Calculated properties

* gaseous SiClBr2, name: dibromochlorosilyl radical: G0W0@ωB97X-D3(BJ)//ωB97X-D3(BJ) (remark: not checked against measurements) binding energy of occupied level 13 (counted from the highest, with levels of like energy grouped) 17.0 eV, binding energy of occupied level 14 (counted from the highest, with levels of like energy grouped) 17.5 eV, binding energy of occupied level 15 (counted from the highest, with levels of like energy grouped) 24.7 eV, binding energy of occupied level 16 (counted from the highest, with levels of like energy grouped) 25.0 eV, binding energy of occupied level 17 (counted from the highest, with levels of like energy grouped) 26.1 eV
* gaseous IrCp(CO)(NH3), name: ammine(carbonyl)(cyclopentadienyl)iridium: G0W0@ωB97X-D3(BJ)//ωB97X-D3(BJ) (remark: not checked against measurements) binding energy of occupied level 13 (counted from the highest, with levels of like energy grouped) 15.0 eV, binding energy of occupied level 14 (counted from the highest, with levels of like energy grouped) 17.5 eV, binding energy of occupied level 15 (counted from the highest, with levels of like energy grouped) 17.6 eV, binding energy of occupied level 16 (counted from the highest, with levels of like energy grouped) 17.9 eV, binding energy of occupied level 17 (counted from the highest, with levels of like energy grouped) 17.9 eV, binding energy of occupied level 18 (counted from the highest, with levels of like energy grouped) 18.1 eV
* gaseous FeCl(CO), name: carbonylchloroiron: G0W0@ωB97X-D3(BJ)//ωB97X-D3(BJ) (remark: not checked against measurements) binding energy of occupied level 13 (counted from the highest, with levels of like energy grouped) 23.4 eV, binding energy of occupied level 14 (counted from the highest, with levels of like energy grouped) 35.6 eV
* gaseous MoCl5(AsH3), name: (arsine)pentachloromolybdenum: G0W0@ωB97X-D3(BJ)//ωB97X-D3(BJ) (remark: not checked against measurements) binding energy of occupied level 13 (counted from the highest, with levels of like energy grouped) 14.8 eV, binding energy of occupied level 14 (counted from the highest, with levels of like energy grouped) 14.8 eV, binding energy of occupied level 15 (counted from the highest, with levels of like energy grouped) 22.2 eV, binding energy of occupied level 16 (counted from the highest, with levels of like energy grouped) 24.4 eV, binding energy of occupied level 17 (counted from the highest, with levels of like energy grouped) 25.2 eV
* gaseous HfCl4(C2H4), name: tetrachloro(ethylene)hafnium: G0W0@ωB97X-D3(BJ)//ωB97X-D3(BJ) (remark: not checked against measurements) binding energy of occupied level 13 (counted from the highest, with levels of like energy grouped) 24.9 eV, binding energy of occupied level 14 (counted from the highest, with levels of like energy grouped) 25.2 eV
* gaseous Si(NH2)(OMe)2, name: amidodimethoxosilicon: G0W0@ωB97X-D3(BJ)//ωB97X-D3(BJ) (remark: not checked against measurements) binding energy of occupied level 13 (counted from the highest, with levels of like energy grouped) 16.1 eV, binding energy of occupied level 14 (counted from the highest, with levels of like energy grouped) 16.2 eV, binding energy of occupied level 15 (counted from the highest, with levels of like energy grouped) 17.1 eV, binding energy of occupied level 16 (counted from the highest, with levels of like energy grouped) 17.9 eV, binding energy of occupied level 17 (counted from the highest, with levels of like energy grouped) 22.5 eV, binding energy of occupied level 18 (counted from the highest, with levels of like energy grouped) 26.9 eV
* gaseous CoCl2(py), name: dichloro(pyridine)cobalt: G0W0@ωB97X-D3(BJ)//ωB97X-D3(BJ) (remark: not checked against measurements) binding energy of occupied level 13 (counted from the highest, with levels of like energy grouped) 11.7 eV, binding energy of occupied level 14 (counted from the highest, with levels of like energy grouped) 11.8 eV, binding energy of occupied level 15 (counted from the highest, with levels of like energy grouped) 11.8 eV, binding energy of occupied level 16 (counted from the highest, with levels of like energy grouped) 12.3 eV, binding energy of occupied level 17 (counted from the highest, with levels of like energy grouped) 12.3 eV, binding energy of occupied level 18 (counted from the highest, with levels of like energy grouped) 12.9 eV
* gaseous RhH(PF3)4, name: hydridotetrakis(trifluorophosphine)rhodium: G0W0@ωB97X-D3(BJ)//ωB97X-D3(BJ) (remark: not checked against measurements) binding energy of occupied level 13 (counted from the highest, with levels of like energy grouped) 19.5 eV, binding energy of occupied level 14 (counted from the highest, with levels of like energy grouped) 19.6 eV, binding energy of occupied level 15 (counted from the highest, with levels of like energy grouped) 20.0 eV, binding energy of occupied level 16 (counted from the highest, with levels of like energy grouped) 22.8 eV, binding energy of occupied level 17 (counted from the highest, with levels of like energy grouped) 38.6 eV, binding energy of occupied level 18 (counted from the highest, with levels of like energy grouped) 40.0 eV
* gaseous Sb(vinyl)2, name: divinylantimony: G0W0@ωB97X-D3(BJ)//ωB97X-D3(BJ) (remark: not checked against measurements) binding energy of occupied level 13 (counted from the highest, with levels of like energy grouped) 16.9 eV, binding energy of occupied level 14 (counted from the highest, with levels of like energy grouped) 18.7 eV, binding energy of occupied level 15 (counted from the highest, with levels of like energy grouped) 19.6 eV, binding energy of occupied level 16 (counted from the highest, with levels of like energy grouped) 24.2 eV
* gaseous Sb(SH)2, name: bis(sulfanyl)antimony: G0W0@ωB97X-D3(BJ)//ωB97X-D3(BJ) (remark: not checked against measurements) binding energy of occupied level 13 (counted from the highest, with levels of like energy grouped) 23.0 eV
* gaseous AsMe2(OSiMe3), name: dimethyl(trimethylsiloxy)arsine: G0W0@ωB97X-D3(BJ)//ωB97X-D3(BJ) binding energy of occupied level 13 (counted from the highest, with levels of like energy grouped) 15.8 eV, binding energy of occupied level 14 (counted from the highest, with levels of like energy grouped) 18.4 eV
* gaseous SiF2(NMe2), name: (dimethylamido)difluorosilicon: G0W0@ωB97X-D3(BJ)//ωB97X-D3(BJ) (remark: not checked against measurements) binding energy of occupied level 13 (counted from the highest, with levels of like energy grouped) 16.5 eV, binding energy of occupied level 14 (counted from the highest, with levels of like energy grouped) 17.3 eV, binding energy of occupied level 15 (counted from the highest, with levels of like energy grouped) 17.3 eV, binding energy of occupied level 16 (counted from the highest, with levels of like energy grouped) 18.9 eV, binding energy of occupied level 17 (counted from the highest, with levels of like energy grouped) 21.5 eV, binding energy of occupied level 18 (counted from the highest, with levels of like energy grouped) 23.6 eV